First-principles data

With DFT-PBEsol, we obtain for AgNbS3 [R3] (ordered R3 structure with 75% unlike-atom pairs) a cell volume per atom of 20.0 Å³/atom.
With PET-OMat-S (machine-learned potential), we obtain for LiLa4AuO8 [Cmmm] (ε_[001] = +1.5%, uniaxial) an E_strain of 2.345 meV/atom and a uniaxial normal stress (compression negative) of 3.354 GPa.